{"formula": "Rb2PtP2", "sg": "Cmcm", "xc": "r²SCAN+rVV10", "effective mass of holes in the c direction [m₀]": 0.18}
{"formula": "As4Ca2FeNi3", "sg": "No. 115", "xc": "DFT (r2SCAN)", "maximum ρλ over the transport axes [×10⁻¹⁶ Ω m²]": 46.8}
{"formula": "Cr3Mn13O32", "sg": "No. 12", "xc": "r²SCAN+U", "saturation magnetization [T]": 0.99}
{"formula": "Ag2Zn3Zr", "sg": "No. 123", "xc": "DFT (r2SCAN)", "B0 [GPa]": 107}
{"formula": "C22H38Cl2O8P2Pt", "sg": "No. 2", "xc": "r²SCAN+rVV10", "energy above hull (E_hull) [meV per atom]": 172, "E_coh per atom [eV/atom]": 4.43, "ρ [g/cm³]": 1.92, "DFT+SOC formation energy [eV/atom]": -0.361}
{"formula": "AgNbO8P2", "sg": "No. 12", "xc": "DFT (r2SCAN)", "remark": "elastically unstable", "C46 [GPa]": 23.6}
{"formula": "Ga2La3Pd4", "sg": "No. 12", "xc": "DFT (r2SCAN)", "intraband plasma frequency [eV]": 3.15, "vF,rms [×10⁵ m/s]": 3.85, "product of resistivity and mean free path [×10⁻¹⁶ Ω m²]": 20.7, "ħω_p,min [eV]": 2.40, "largest principal plasma frequency [eV]": 3.96, "resistivity–mean free path product along the best axis [×10⁻¹⁶ Ω m²]": 14.6}
{"formula": "Mn6Sn6Ti", "sg": "No. 191", "case": "119Sn Mössbauer spectrum", "xc": "DFT (r2SCAN)", "mean IS (vs. CaSnO3 or SnO2) [mm/s]": 1.84}
{"formula": "As2CdGeRb", "sg": "No. 2", "xc": "r²SCAN+rVV10", "electron occupation of the 4p subshell per germanium atom": 2.5, "electron occupation of the 4s subshell per arsenic atom": 1.7, "VBM-referenced center of mass of the occupied As 4s partial DOS [eV]": -10.18, "electron occupation of the 4p subshell per arsenic atom": 4.1, "VBM-referenced center of mass of the occupied As 4p partial DOS [eV]": -2.11}
{"formula": "BNi4P", "sg": "No. 123", "xc": "DFT (r2SCAN)", "atomic volume [Å³/atom]": 10.5}
{"formula": "BaLaSn2", "sg": "No. 63", "xc": "DFT (r2SCAN)", "electron occupation of the 5s subshell per tin atom": 1.5, "Sn 5s-band center vs. EF (occupied states) [eV]": -7.34, "electron occupation of the 5p subshell per tin atom": 3.1, "Sn 5p-band center vs. EF (occupied states) [eV]": -2.18}
{"formula": "Ca3EuI8", "sg": "No. 166", "xc": "hybrid DFT (HSE06)", "calculated energy gap [eV]": 3.24}